Computed values

a shorted capacitor of polar (Pca21) Hf0.5Zr0.5O2 (001) between Mo(110) electrodes, 8 cation planes thick, ordered alloy, bcc Mo strained to fit the film, single domain, polarization counted from cubic fluorite, with In in place of all the outermost cations and 1/2 O removed for each outermost cation at its top interface, polarized toward the top interface | r²SCAN+rVV10 (remark: not checked against measurements; an interface reacted) | bulk-normalized out-of-plane polarization at the film's midplane 110 %
shorted ferroelectric capacitor whose IrO$_2$(110) electrodes meet the P4mm PbTiO$_3$(001) film with their O planes, 11 cation planes thick, ending in PbO, rutile IrO2 strained to fit the film, single domain | r²SCAN+rVV10 (remark: not checked against measurements; an electrode reconstructed; an interface reacted) | bulk-normalized out-of-plane polarization at the film's midplane 93 %
short-circuited Pd(111)/ZrO$_2$(111)/Pd(111) capacitor with the film in the ferroelectric Pca2_1 phase, 6-cation-layer monodomain film, abrupt interfaces, face-centered cubic palladium strained to match, cubic fluorite as the polarization reference | r²SCAN+rVV10 (remark: not checked against measurements) | bulk-normalized out-of-plane polarization at the film's midplane 95 %